We ran DFT (r2SCAN) on trigonal Sc₃O (P3̄m1) and found that its modulus of rigidity is 42 GPa and its Young's modulus (Y) is 108 GPa.
When orthorhombic CoVO₄ (Cmcm) (element: O, face: (1 1 2)) is calculated with r2SCAN+U, the energy to create one oxygen vacancy on a crystal facet is -0.44 eV.
We ran a fit to the RPA's screening (on r2SCAN's bands) on SrLu2Ga2OS6 (P312) and found that its range-separation parameter is 1.25 Å⁻¹.
We ran DFT (r2SCAN) on trigonal LiTiTa₂N₄ (P3̄m1) and found that its largest atomic magnetic moment is 0.04 Bohr magnetons, its magnetization is 0.04 T and its absolute value of the spin polarization at EF is 26 %.